Computed values

Ti2MoCu (110) surface [P4/mmm, No. 123], 8.9 Å slab
functional: r²SCAN
density of states N(E) averaged over approximately EF ± 0.2 eV: 0.963 states/eV per atom

MgMnRhPt, slab model of the (110) surface, thickness: approx. 9 Å
functional: GGA-PBEsol
density of states N(E) averaged over approximately EF ± 0.2 eV: 0.731 states/eV per atom
spin polarisation in the vicinity of the Fermi level: 34.62 %
maximum local spin moment: 3.828 μB

TiTa2WN4 (11-20) surface [P3m1, No. 156], 7.2 Å slab
functional: GGA-PBEsol
density of states N(E) averaged over approximately EF ± 0.2 eV: 0.579 states/eV per atom

Y2PdSe (11-20) surface [R-3m, No. 166], 3.9 Å slab
functional: r²SCAN
density of states N(E) averaged over approximately EF ± 0.2 eV: 0.448 states/eV per atom